Simulation summary

In6P4SbAs [Cm] by Hartree-Fock → theoretical band gap 5.6 eV
tetragonal InKTe2 [#140] by AK13 → theoretical band gap 1.6 eV
tetragonal Br2Ca3ClSb [#123] by HSE06 → theoretical band gap 2.6 eV
orthorhombic ordered Ga0.25Sc0.5Al0.25N [#47] by TASK → theoretical band gap 1.7 eV
monoclinic ordered Cs0.5KRb0.5AuP [#6], (001) biaxial strain, ε = +1% by TASK → theoretical band gap 1.8 eV
orthorhombic RuTa5 [#65] by BEEF-vdW → theoretical band gap 0.0 eV
orthorhombic CrO4W [#71] by MGGAC (remark: doubtful: the cell's symmetry or starting geometry may have kept it from a lower structure) → theoretical band gap 0.0 eV
monoclinic ordered In0.25Al0.75As0.5Sb0.25P0.25 [#6] by r2SCAN → theoretical band gap 1.0 eV